Calculated properties

Q: What does r²SCAN give for an O atom (bonded to 2 Ga and 1 Zn; 3.20 Å from the defect) at an O vacancy holding one H (charge +1; as H on metal; the missing O was bonded to 1 In, 1 Ga and 2 Zn; nearest metals Ga at 1.9 Å, Zn at 2.0 Å, In at 2.3 Å, Zn at 2.6 Å and Ga at 3.5 Å) in low-density non-crystalline InGaZnO4 (mass density 5.53 g/cm³) (remark: not checked against measurements; a learned potential made the glass; without the cell's charged background, about 0.2 eV higher per unit of positive charge; with the core hole its sign may differ)?
A: The initial-state O 1s binding-energy shift (relative to its element's mean in the defect-free film) is 0.28 eV and the initial-state O 1s binding-energy shift (relative to the same atom without the defect) is 0.16 eV.